| Compound | Space group | Case | Theory | Remark | Result |
|---|---|---|---|---|---|
| LaSe2 | P21/c | O on Se's site, site 4e at 0.13 0.74 0.13, in the growth that favours it most | r²SCAN+rVV10 with HSE06 band edges | - | formation energy with Fermi level in mid gap 1.68 eV |
| Sc5Te4 | I4/m | (100) facet, Te-terminated, with Sc beneath | r²SCAN+rVV10 | - | tensile surface stress averaged over directions 0.4 N/m |
| YBiF6 | Fm-3m | (100) facet, F-terminated, with YBiF4 beneath, from the bulk band edges | DFT-r2SCAN | - | electron affinity 2.78 eV |
| As2Se3 | C2/m | Se on As's site, site 4i at 0.12 0 0.43, in the growth that favours it most | r²SCAN+rVV10 with HSE06 band edges | - | formation energy with Fermi level at valence band top (charge +1) 0.36 eV; formation energy with Fermi level at valence band top (charge 0) 0.76 eV; formation energy with Fermi level at valence band top (charge -1) 1.45 eV |
| Tl2Cu2Hf3Se8 | C2/m | (20-1) facet, Tl-terminated, with Se beneath, from the bulk band edges | DFT-HSE06 | - | electron affinity 3.54 eV |
| Ti3Sn2O10 | Cmm2 | (110) surface, ending in 5 O over Ti4Sn, from the bulk band edges | DFT-r2SCAN | - | electron affinity 5.60 eV |
| Cu2In2TeS3 | C2 | Va_Te, in the growth that favours it most | r²SCAN with HSE06 band edges | - | formation energy with Fermi level at valence band top (charge +2) 0.98 eV; formation energy with Fermi level at valence band top (charge +1) 1.85 eV; formation energy with Fermi level at valence band top (charge 0) 1.01 eV; formation energy with Fermi level at valence band top (charge -1) 2.41 eV; formation energy with Fermi level at valence band top (charge -2) 3.94 eV |
| ilmenite-type ZnSnO3 | R-3 | interstitial H, in the growth that favours it most | r²SCAN with HSE06 band edges | - | formation energy with Fermi level in mid gap -0.35 eV |
| RhGeTe | Pbca | Va_Rh | r²SCAN with HSE06 band edges | - | unpaired electrons (charge +1) 0.00; unpaired electrons (charge 0) 1 |
| Zr3GeO8 | I-42m | Va_O, site 8i at 0.21 0.21 0.41 | r²SCAN with HSE06 band edges | further charges may be stable | emission width at 300 K (electron capture at charge +1) 0.68 eV |
| Ba2GaSbS5 | Pnma | (011) facet, BaS-terminated, with SbS2 beneath, from the bulk band edges | r²SCAN+rVV10 | - | ionization energy 4.89 eV |
| monoclinic GaAlO3 | C2/m | Mg on Al's site, in the growth that favours it most | r²SCAN with HSE06 band edges | further charges may be stable | formation energy with Fermi level at valence band top (charge +1) 2.88 eV; formation energy with Fermi level at valence band top (charge 0) 1.94 eV; formation energy with Fermi level at valence band top (charge -1) 3.24 eV |